{"formula": "LiN2O6Rb", "sg": "P2_1, no. 4", "xc": "r²SCAN", "volume [Å³/atom]": 14.4}